Compound, Functional, Remark, Result
Ir on AlGaN2(0001), r2SCAN with HSE06 band edges, this method failed its lab check, n-type SBH 2.70 eV; p-type SBH 1.48 eV
monolayer BiI3 stacked on monolayer PtSTe, r2SCAN+rVV10, -, Eb 11.03 meV/Å²; interlayer distance 3.848 Å; interface dipole 0.008 eV